{"formula": "InGaZnO₄ quenched into the amorphous state at 3 K ps⁻¹", "case": "O atom (bonded to 1 In, 2 Ga and 1 Zn; 3.93 Å from the defect) at interstitial H (charge -1; as H on metal; nearest metals In at 1.8 Å, Zn at 1.9 Å, Zn at 2.1 Å, Zn at 2.3 Å and In at 3.2 Å)", "xc": "r²SCAN", "remark": "not checked against measurements; a learned potential made the glass; usually not the lowest form at this charge; includes a lasting rearrangement of the glass; without the cell's charged background, about 0.2 eV higher per unit of positive charge; with the core hole its sign may differ", "initial-state ΔBE(O 1s) vs. the O mean in the defect-free film [eV]": 0.35, "O 1s binding energy shift in the initial-state approximation, relative to the same atom without the defect [eV]": 0.23}